NbTa5C6 in #164 | WC | D(E) averaged from about 0.4 eV below to about 0.4 eV above EF: 0.329 states/eV per atom